Calculated properties

* Bi5SbSeTe8 in Cm, sheet, 2 layers: PBE+D3(BJ) mean distance to the nearest neighbour 3.054 Å, height between the outermost atoms 17.62 Å, mean spacing of the layers 10.09 Å
* 1T-PtS2 in P-3m1, sheet, 3 layers: rev-vdW-DF2 ionization energy 5.75 eV
* BAlN2 in P-4m2, Si substituting for Al, under -1% of biaxial strain in the (001) plane (on the ordered crystal's own axes), 1 in 8: PBEsol lattice constant a 2.769 Å, lattice constant c 4.119 Å, mean distance from the doped site to its 4 nearest neighbours 1.748 Å, change in volume per atom -0.801 %
* Hf3Zr in Imm2: PET-OMAD-S (machine-learned potential) volume 21.9 Å³/atom